First-principles data

[r2SCAN + transition-state theory with a kT/h prefactor] dangling bond of O3≡Si• type near the SiO2/Si0.75Ge0.25(110) interface (Si0.75Ge0.25 strained to Si), 4.3 Å into the amorphous SiO2 from interface 2, total charge 0, reaction: Si-H → bare Si + H on a nearby anion (remark: one path at one site in one model; the same calculation in HSE06 missed its lab check): log10 of the zero-point-corrected forward rate per second (at 125 °C) = -33.4, log10 of the zero-point-corrected forward rate per second (at 400 °C) = -14.2
[HSE06 + transition-state theory with a kT/h prefactor] unbroken Si-O bond near the interface of monoclinic HfO2(001) on top of amorphous SiO2, 0.6 Å into the amorphous SiO2 from interface 1, total charge 0, reaction: Si-O + a free H atom → Si• + H-O (remark: one path at one site in one model; the bonds that change differ from those named; the path may cross electronic states; not checked against measurements): log10 of the zero-point-corrected forward rate per second (at 125 °C) = 4.9, log10 of the zero-point-corrected forward rate per second (at 400 °C) = 8.4, log10 of the zero-point-corrected reverse rate per second (at 125 °C) = 9.1, log10 of the zero-point-corrected reverse rate per second (at 400 °C) = 10.9
[RPBE + transition-state theory with a kT/h prefactor] Ge•(Si₂Ge) dangling bond near the relaxed Si0.5Ge0.5(001)/SiO2 boundary, 1.4 Å into the Si0.5Ge0.5 from interface 1, total charge 0, reaction: Ge-Cl + H2O → Ge-OH + HCl (remark: one path at one site in one model; an end point may not be fully relaxed; more than one step, with one saddle converged; not checked against measurements): log10 of the zero-point-corrected forward rate per second (at 125 °C) = 3.5, log10 of the zero-point-corrected forward rate per second (at 400 °C) = 7.6
[r2SCAN + transition-state theory with a kT/h prefactor] regular Ga-O bond near the interface of Al2O3 on In0.5Ga0.5As(110), 0.0 Å into the amorphous Al2O3 from interface 1, the upper (110) face of In0.5Ga0.5As against Al2O3, total charge 0, reaction: Ga-O + H2 → Ga-H + H-O (remark: one path at one site in one model; not checked against measurements): log10 of the zero-point-corrected forward rate per second (at 125 °C) = 5.3, log10 of the zero-point-corrected forward rate per second (at 400 °C) = 8.7
[RPBE + transition-state theory with a kT/h prefactor] three-coordinated Ge defect (2 × Ge, 1 × O neighbors) near the interface of Ge(001) with HfO2, 0.4 Å into the Ge from interface 2, the lower (001) face of Ge against HfO2, total charge 0, reaction: Ge-H → bare Ge + H in a nearby bond (remark: one path at one site in one model; not checked against measurements): log10 of the zero-point-corrected forward rate per second (at 125 °C) = -3.0, log10 of the zero-point-corrected forward rate per second (at 400 °C) = 3.8, log10 of the zero-point-corrected reverse rate per second (at 125 °C) = 8.6, log10 of the zero-point-corrected reverse rate per second (at 400 °C) = 10.6
[r2SCAN + transition-state theory with a kT/h prefactor] a Si dangling bond (backed by two Si and one O) near the interface of HfSiO4 on Si(001), 0.6 Å into the Si from interface 2, the lower (001) face of Si against HfSiO4, total charge 0, reaction: Si-H + H′2 → Si-H′ + HH′ (remark: one path at one site in one model; the same calculation in HSE06 missed its lab check): log10 of the zero-point-corrected forward rate per second (at 125 °C) = -12.3, log10 of the zero-point-corrected forward rate per second (at 400 °C) = -1.8, log10 of the zero-point-corrected reverse rate per second (at 125 °C) = -12.8, log10 of the zero-point-corrected reverse rate per second (at 400 °C) = -2.1
[HISS + transition-state theory with a kT/h prefactor] N dangling bond (backed by three Ga) near the interface of Al2SiO5 on GaN(0001), 1.1 Å into the GaN from interface 2, the N face, (000-1), of GaN against Al2SiO5, total charge +1, reaction: among the atoms of N-H + H on an anion, a step that breaks N-H and O-H and forms N-H and O-H (remark: one path at one site in one model; a more direct path may be much lower; more than one step, with one saddle converged; the reactants have a lower arrangement; not checked against measurements): log10 of the zero-point-corrected forward rate per second (at 125 °C) = -9.9, log10 of the zero-point-corrected forward rate per second (at 400 °C) = -0.3
[HISS + transition-state theory with a kT/h prefactor] O-vacancy defect near the interface between Si4O5N2 and Si(001), 0.3 Å into the amorphous Si4O5N2 from interface 1, total charge 0, reaction: Si-Si + H2S → Si-SH + H-Si (remark: one path at one site in one model; not checked against measurements): log10 of the zero-point-corrected forward rate per second (at 125 °C) = -16.4, log10 of the zero-point-corrected forward rate per second (at 400 °C) = -4.2, log10 of the zero-point-corrected reverse rate per second (at 125 °C) = -20.1, log10 of the zero-point-corrected reverse rate per second (at 400 °C) = -6.4
[r2SCAN+rVV10 + transition-state theory with a kT/h prefactor] a regular Al-O bond near the interface of Al2O3 on Ge(001), 0.9 Å into the amorphous Al2O3 from interface 1, the upper (001) face of Ge against Al2O3, total charge 0, reaction: Al-O + HF → Al-F + H-O (remark: one path at one site in one model; a route with other bond changes is lower; not checked against measurements): log10 of the zero-point-corrected forward rate per second (at 125 °C) = 1.1, log10 of the zero-point-corrected forward rate per second (at 400 °C) = 6.2
[HISS + transition-state theory with a kT/h prefactor] an O dangling bond (backed by one Si) near the interface of amorphous SiO2 on monolayer MoS2, 2.4 Å into the amorphous SiO2 from interface 2, total charge 0, reaction: O-H → bare O + H on a nearby anion (remark: one path at one site in one model; an end point may not be fully relaxed; not checked against measurements): log10 of the zero-point-corrected forward rate per second (at 125 °C) = -18.9, log10 of the zero-point-corrected forward rate per second (at 400 °C) = -5.7
[HSE06 + transition-state theory with a kT/h prefactor] a C dangling bond (backed by three Si) near the interface of SiO2 on the polar faces of 4H-SiC, 0.8 Å into the 4H-SiC from interface 2, the C face, (000-1), of 4H-SiC against SiO2, total charge -1, reaction: C-H + H in a bond of the channel → bare C + H2 (remark: one path at one site in one model; the bonds that change differ from those named; more than one step, with one saddle converged; only one step of a longer route, starting from an intermediate; the bond breaks after this top; this method missed its lab check): log10 of the zero-point-corrected forward rate per second (at 125 °C) = -30.5, log10 of the zero-point-corrected forward rate per second (at 400 °C) = -12.6, log10 of the zero-point-corrected reverse rate per second (at 125 °C) = -15.4, log10 of the zero-point-corrected reverse rate per second (at 400 °C) = -3.6
[r2SCAN + transition-state theory with a kT/h prefactor] silicon dangling bond backed by two Si and one Ge near the interface of HfO2/SiO2 on Si0.75Ge0.25(001) biaxially strained to Si, 0.4 Å into the Si0.75Ge0.25 from interface 1, the upper (001) face of Si0.75Ge0.25 against SiO2, total charge 0, reaction: Si-H + HF → Si-F + H2 (remark: one path at one site in one model; not checked against measurements): log10 of the zero-point-corrected forward rate per second (at 125 °C) = -13.8, log10 of the zero-point-corrected forward rate per second (at 400 °C) = -2.7, log10 of the zero-point-corrected reverse rate per second (at 125 °C) = -18.2, log10 of the zero-point-corrected reverse rate per second (at 400 °C) = -5.3
[r2SCAN + transition-state theory with a kT/h prefactor] near-interface Si dangling bond with three O neighbours in SiO2/Si(001) (model 2), 2.6 Å into the amorphous SiO2 from interface 1, total charge 0, reaction: Si-H + H2S → Si-SH + H2 (remark: one path at one site in one model; not checked against measurements): log10 of the zero-point-corrected forward rate per second (at 125 °C) = -17.5, log10 of the zero-point-corrected forward rate per second (at 400 °C) = -4.9, log10 of the zero-point-corrected reverse rate per second (at 125 °C) = -16.1, log10 of the zero-point-corrected reverse rate per second (at 400 °C) = -4.0
[HISS + transition-state theory with a kT/h prefactor] HfO2/GaN(0001) interface with a nearby nitrogen vacancy, 4.1 Å into the GaN from interface 1, the Ga face, (0001), of GaN against HfO2, total charge +2, reaction: H in the N vacancy → the vacancy + H on a nearby anion (remark: one path at one site in one model; not checked against measurements): log10 of the zero-point-corrected forward rate per second (at 125 °C) = -20.5, log10 of the zero-point-corrected forward rate per second (at 400 °C) = -6.6, log10 of the zero-point-corrected reverse rate per second (at 125 °C) = -3.2, log10 of the zero-point-corrected reverse rate per second (at 400 °C) = 3.6
[HSE06 + transition-state theory with a kT/h prefactor] near-interface Al-O bond (regular, non-defective) in the Al2O3/GaAs(001) stack with the As-terminated substrate, 2.7 Å into the amorphous Al2O3 from interface 1, the upper As-terminated (001) face of GaAs against Al2O3, total charge 0, reaction: Al-O + H2 → Al-H + H-O (remark: one path at one site in one model; the bonds that change differ from those named; not checked against measurements): log10 of the zero-point-corrected forward rate per second (at 125 °C) = 1.2, log10 of the zero-point-corrected forward rate per second (at 400 °C) = 6.2, log10 of the zero-point-corrected reverse rate per second (at 125 °C) = 5.2, log10 of the zero-point-corrected reverse rate per second (at 400 °C) = 8.6
[RPBE + transition-state theory with a kT/h prefactor] an O vacancy near the interface of amorphous Al2O3 on amorphous SiO2, 0.9 Å into the amorphous SiO2 from interface 1, total charge 0, reaction: Si-Si + HF → Si-F + H-Si (remark: one path at one site in one model; not checked against measurements): log10 of the zero-point-corrected forward rate per second (at 125 °C) = -10.4, log10 of the zero-point-corrected forward rate per second (at 400 °C) = -0.7, log10 of the zero-point-corrected reverse rate per second (at 125 °C) = -7.1, log10 of the zero-point-corrected reverse rate per second (at 400 °C) = 1.3
[HSE06 + transition-state theory with a kT/h prefactor] O vacancy near the amorphous ZrO2/amorphous Al2O3 interface, 0.1 Å into the amorphous Al2O3 from interface 1, total charge +2, reaction: H in the O vacancy + H on a nearby anion → the vacancy + H2 (remark: one path at one site in one model; may include a change elsewhere in the stack; not checked against measurements): log10 of the zero-point-corrected forward rate per second (at 125 °C) = 8.7, log10 of the zero-point-corrected forward rate per second (at 400 °C) = 10.6
[HISS + transition-state theory with a kT/h prefactor] an O vacancy near the interface of Al2O3 on In-terminated InP(001), 0.1 Å into the amorphous Al2O3 from interface 1, the upper cation-terminated (001) face of InP against Al2O3, total charge 0, reaction: the O vacancy + H2 → 2 H on its cations (remark: one path at one site in one model; not checked against measurements): log10 of the zero-point-corrected forward rate per second (at 125 °C) = 1.1, log10 of the zero-point-corrected forward rate per second (at 400 °C) = 6.2
[HISS + transition-state theory with a kT/h prefactor] near-interface C dangling bond with three Si back-bonds at Al2O3/4H-SiC(0001), 0.9 Å into the 4H-SiC from interface 2, the C face, (000-1), of 4H-SiC against Al2O3, total charge 0, reaction: C-H + H′2 → C-H′ + HH′ (remark: one path at one site in one model; more than one step, with one saddle converged; the same calculation in HSE06 missed its lab check): log10 of the zero-point-corrected forward rate per second (at 125 °C) = -7.2, log10 of the zero-point-corrected forward rate per second (at 400 °C) = 1.2, log10 of the zero-point-corrected reverse rate per second (at 125 °C) = -7.5, log10 of the zero-point-corrected reverse rate per second (at 400 °C) = 1.1
[HSE06 + transition-state theory with a kT/h prefactor] O-vacancy defect near the interface between GeO2 and Ge(001), 1.9 Å into the amorphous GeO2 from interface 1, total charge 0, reaction: Ge-Ge + HF → Ge-F + H-Ge (remark: one path at one site in one model; not checked against measurements): log10 of the zero-point-corrected forward rate per second (at 125 °C) = -8.8, log10 of the zero-point-corrected forward rate per second (at 400 °C) = 0.3